| crystal | symmetry | case | theory | remark | result |
|---|---|---|---|---|---|
| LaRuGe3 | I4mm | - | HSE06 | doubtful: it includes the strain energy of another functional's geometry | formation enthalpy -0.72 eV per atom |
| YPt₃Ni₂ | P6/mmm, No. 191 | - | PBEsol | - | electronic density of states near the Fermi level (within about 0.4 eV) 0.857 states/eV per atom |
| delafossite CuInO2 | R-3m | - | HSE06 | - | Voigt–Reuss–Hill shear modulus 41.04 GPa; isotropic Young's modulus in the Voigt–Reuss–Hill (VRH) scheme 112.0 GPa; elastic tensor component C11 193.9 GPa; elastic tensor component C12 80.18 GPa; elastic tensor component C13 102.1 GPa; elastic tensor component C33 344.0 GPa |
| Ca6Pt5Au | Immm | - | BEEF-vdW | - | electronic density of states near the Fermi level (within about 0.4 eV) 0.229 states/eV per atom |
| Nb₈RuAl₃C₄ | Imm2, No. 44 | neutral Ru self-interstitial (Ruᵢ), supercell size: 32 atoms | PBEsol | - | electronic density of states near the Fermi level (within about 0.4 eV) 0.466 states/eV per atom |
| HfNi2As2 | P-3m1 | Pt substituting for Ni, 1 in 12 | LDA | - | electronic density of states near the Fermi level (within about 0.4 eV) 0.604 states/eV per atom |
| MgLaCuGa | F-43m | - | r2SCAN | - | electronic density of states near the Fermi level (within about 0.4 eV) 0.405 states/eV per atom |
| LaY₂Mn₄Sn₄ | Immm, No. 71 | - | HSE06 | - | electronic density of states near the Fermi level (within about 0.4 eV) 0.428 states/eV per atom; spin polarization around the Fermi energy -60.71 %; largest local spin magnetic moment μ_spin 4.339 μ_B |